First-principles data

| crystal | space group | case | functional | Ti-Ti distance (in the most stable configuration found) [Å] |
|---|---|---|---|---|
| Ru | #194 | substitutional Ti-Ti pair on Ru sites, 96 atoms in the defect-free supercell | r²SCAN | 5.06 |